Simulation summary

Neutral interstitial B in yttrium copper germanide YCu6Ge2 (space group P4/mmm, #123) (36-atom cell) was studied in DFT (r2SCAN), where its largest host-atom relaxation distance equals 0.492 Å.
A neutral Ne interstitial in Ba3Ca (space group P4/mmm) (32-atom cell) was studied in DFT (r2SCAN), where its largest host-atom relaxation distance equals 0.424 Å.
Within r²SCAN+rVV10, a neutral Tc-site vacancy in TcF2Cl2 (space group Cmmm, #65) (30-atom cell) is found to have a largest host-atom relaxation distance of 1.025 Å.
Within DFT (r2SCAN), neutral interstitial N in Hf-Pt-Ga compound HfPt6Ga (space group P4/mmm, #123) (32-atom cell) is found to have a largest host-atom relaxation distance of 0.612 Å.